Task: estimate the RPBE at r2SCAN's lattice result for the Oᵢ–Hf_In pair in IGZO (P2/m, no. 10) (ordered rows of Ga and Zn, defect charge +1, C1 (pseudo-Cs) symmetry).
Answer: O–O bond length at the defect 1.464 Å

Task: estimate the PBEsol at r2SCAN's lattice result for the Oᵢ–Sn_Hf pair in baddeleyite-type hafnium oxide (q = +1, point group C1).
Answer: O–O bond length at the defect 1.401 Å

Q: What does RPBE at r2SCAN's lattice give for interstitial O in α-Al2O3 (R-3c) (charge +1, C1 symmetry)?
A: The O–O bond length at the defect is 1.381 Å.

Task: estimate the r2SCAN+rVV10 result for an O atom (in O2; bonded to O, and to 2 Ir of the surface) of reacted O3 (split into O2 (on Ir) and O (on Ir)) on bare Ir(111) (coverage 0.98 per nm²) (remark: other products may be lower).
Answer: length of the O–O bond 1.44 Å, min. O-Ir bond length (to surface) 2.12 Å, maximum bond length r_max(O–Ir_surf) 2.13 Å and Δz above the uppermost heavy atom of the adsorbate-free surface 1.7 Å

Task: estimate the r2SCAN+rVV10 result for an O atom (bonded to O of the surface; accepting 2 H bonds from O) of adsorbed atomic O on hydroxylated MgO(111) (13.1 bridging OH/nm²) (surface coverage 1.09 nm⁻²) (remark: at best metastable, as a reacted form is lower).
Answer: O–O_surf bond length 1.50 Å, shortest H-bond length H···A (accepted from O) 1.90 Å and Δz above the uppermost heavy atom of the adsorbate-free surface 1.5 Å

Task: estimate the r2SCAN+rVV10 result for an O atom (in O3; bonded to O, and to Si of the surface) of reacted O3 (turned into CH3O3 (with CH3 from the slab, on Si)) on α-cristobalite SiO2(101) with 2.4 OSiMe3 and 2.4 OH per nm² (coverage 0.61 per nm²) (remark: one of several forms of this termination; other products may be lower).
Answer: length of the O–O bond 1.47 Å, r(O_ads–Si_surf) 1.69 Å and Δz above the uppermost heavy atom of the adsorbate-free surface -0.2 Å

Task: estimate the r2SCAN+rVV10 result for an O atom (in C2H5O3Zn; bonded to O and Zn) of the adsorbed product of the step O-ZnEt* + O3 → O-Zn(OOOEt)* (earlier: ZnEt2 binds at O-H and loses Et as C2H6) on hydroxylated wurtzite ZnO(0001) (5.6 bridging OH/nm²) (surface coverage 0.92 nm⁻²) (remark: the slab has an unscreened polarization field; the product may have lower forms).
Answer: length of the O–O bond 1.42 Å, O–Zn bond length 1.86 Å and Δz above the uppermost heavy atom of the adsorbate-free surface 3.2 Å

Q: What does PBEsol at r2SCAN's lattice give for the Oᵢ–Mo_In pair in bixbyite indium oxide (Ia-3, no. 206) (q = +3, point group C1) (remark: the defect has a further local mode, which wasn't calculated)?
A: The O–O bond length at the defect is 1.440 Å.

Task: estimate the r2SCAN result for interstitial O in rutile SnO2 (P42/mnm) (charge +1, C1 but nearly C2 symmetry).
Answer: O–O bond length at the defect 1.335 Å and net spin magnetic moment 1 Bohr magnetons

Q: What does HSE06 at r2SCAN's lattice give for the Oᵢ–Si_Zr pair in m-zirconia (charge state 0, 3-fold coordinated O site, C1 symmetry) (remark: the structure may be metastable in r2SCAN)?
A: The O–O bond length at the defect is 1.422 Å and the d_min(Si–O) at the defect is 1.656 Å.

Task: estimate the r2SCAN+rVV10 result for an O atom (in O2; bonded to O, and to Si of the surface; accepting an H bond from N) of reacted O3 (split into O2 (on Si) and H2NO (with NH2 from the slab, with no bond to the surface)) on (0001) surface of β-Si₃N₄ with NH₂ and NH coverages of 6.0 and 6.0 nm⁻² (surface coverage 0.67 nm⁻²) (remark: other products may be lower).
Answer: length of the O–O bond 1.39 Å, r(O_ads–Si_surf) 1.72 Å, H···A contact length of the accepted hydrogen bond (D = N) 2.25 Å and Δz above the uppermost heavy atom of the adsorbate-free surface -0.1 Å